Task: estimate the r2SCAN result for an O atom (bonded to 3 In and 1 Zn; 3.89 Å from the defect) at interstitial H (charge -1; as a hydroxyl; nearest metals In at 2.3 Å, In at 2.4 Å, In at 2.4 Å, In at 2.8 Å and In at 2.9 Å) in a-In–Ga–Zn–O with cation ratio In:Ga:Zn = 3:1:2 (remark: not checked against measurements; a learned potential made the glass; it may ionize in a larger cell; metals trap two of the electrons, and in HSE06 such forms are almost never as stable as charge +1; without the cell's charged background, about 0.2 eV higher per unit of positive charge; with the core hole its sign may differ).
Answer: initial-state ΔBE(O 1s) vs. the O mean in the defect-free film 0.17 eV and initial-state ΔBE(O 1s) vs. the same atom without the defect -0.31 eV

Task: estimate the r2SCAN+rVV10 result for the reaction SbH3(g) → SbH2* + H* (dissociative adsorption) at two neighbouring rebonded atoms at a step's foot (bare Si and bare Si) on otherwise H-terminated Si(001)-(2×1) with rebonded SB steps (4.73 nm² slab cell) (remark: this method missed its lab check on barriers; no saddle was found).
Answer: reaction barrier referenced to the starting point of the path 0.00 eV

Q: What does LAK on r2SCAN geometries give for an O atom (bonded to 1 In, 1 Ga and 1 Zn; 3.55 Å from the defect) at an O vacancy holding one H (charge -1; as H on metal; the missing O was bonded to 1 In, 1 Ga and 2 Zn; nearest metals Zn at 1.9 Å, Zn at 2.1 Å, In at 2.7 Å, Ga at 2.7 Å and Zn at 3.1 Å) in InGaZnO4 in the amorphous state (remark: such values missed their lab check; a learned potential made the glass; metals trap two of the electrons, and in HSE06 such forms are almost never as stable as charge +1; the sign means little, as η is near 1)?
A: The ¹⁷O quadrupole coupling constant (C_Q) is -4.36 MHz.

Q: What does a collision-limit estimate on ωB97M-V//PBE0-D3(BJ) with Lindemann falloff give for the gas-phase reaction Al(CH3)2Cp → Al(CH3)Cp + CH3 (remark: not checked against measurements)?
A: The common logarithm of an upper bound to k in s⁻¹ at 300 °C, N2 bath gas at 100 Pa is -12.2.

Q: What does B2GP-PLYP-D3(BJ)//ωB97X-D3(BJ) give for the gas-phase ion-pair dissociation e⁻ + MoOBr2 → MoOBr⁺ + Br⁻ + e⁻ (remark: not checked against measurements)?
A: The 0 K thermochemical threshold energy is 8.75 eV.

Task: estimate the rev-vdW-DF2 result for the bond scission of adsorbed Al(CH3)3 that gives Al(CH3)2* and CH3* on the Al-terminated (110) surface of Al3Ti (remark: this method missed its lab check; no saddle, as the path falls straight to the products; further bonds break past the saddle; the top lies below the separated reactants or products).
Answer: barrier along the proposed path, relative to the adsorbed reactant -0.04 eV and barrier along the proposed path, relative to the gas-phase reactant -0.98 eV

Task: estimate the LDA result for Lu- and Ta-codoped o-HfO2 (Pca2₁), Lu at 3.12% and Ta at 3.12% of the cation sublattice (unstressed, one Hf30LuTaO64 special quasi-random structure, single-domain, long axis labelled 1, positive 3 along the polarization relative to the fluorite parent phase) (remark: not checked against measurements).
Answer: elastic stiffness C11 427 GPa, elastic stiffness C22 416 GPa, elastic stiffness C33 399 GPa, elastic stiffness C23 140 GPa, elastic stiffness C13 134 GPa and elastic stiffness C12 171 GPa

Q: What does PBEsol give for substitutional Si on Al sites at the Al3Sc(111)/O-terminated α-quartz SiO2(0001) coincidence interface (one solute per 0.87 nm² of interface, lattice-matched at 3:4 surface cells with a 30° twist, mismatch strain of 1.7% and 1.7% taken up by SiO2) (remark: not checked against measurements; an idealized interface, with no sites tried inside the SiO2; the partner has distorted; a lower structure may exist)?
A: The impurity segregation energy at the most favourable site with respect to a substitutional lattice site in bulk Al3Sc (negative = exothermic) is -0.39 eV.

Q: What does optB88-vdW//rev-vdW-DF2 give for the reaction (EtCp)* → cyclo[C(CHCH3)CHCHCHCH]* + H* on Si-terminated NiSi2(111) (remark: the same calculation in rev-vdW-DF2 missed its lab check)?
A: The intrinsic activation energy of the surface step, from the adsorbed reactant is 0.80 eV.

Task: estimate the harmonic transition-state theory on RPBE//rev-vdW-DF2 result for the dissociation of MoO2(NH)Br* into MoO2Br* and NH* on Mo/N-terminated β-Mo2N(001).
Answer: common logarithm of the rate constant of the back reaction in s⁻¹ per site, at 300 °C and unit coverages 5.0

Task: estimate the scalar-relativistic LDA result for the Be + Co system (two neutral atoms in free space) (lowest state found, referenced to the free atoms) (remark: not checked against measurements).
Answer: interaction energy ΔE_int at 1.4 Å -0.685 eV, interaction energy ΔE_int at 1.5 Å -1.588 eV and interaction energy ΔE_int at 1.6 Å -2.087 eV

Q: What does r2SCAN on r2SCAN+rVV10 geometries give for a C atom (bonded to 3 H and C; C-C 1.47 Å) of intact adsorbed acetone on dried non-crystalline SiO2 with strained, surface-exposed Si and free OH at an areal density of 1.4 nm⁻² (0.69 nm⁻² coverage) (remark: one small patch, and a learned potential made the glass; the surface is metastable, as it has a lower form; at best metastable, as a reacted form is lower)?
A: The Bader effective charge of carbon in the ground state is -0.02 e, the Bader charge on C in the core-hole state, including the charge of the hole is -1.15 e and the Bader electrons gained by the adsorbate upon core-hole creation (overestimates the charge transfer) is 0.10.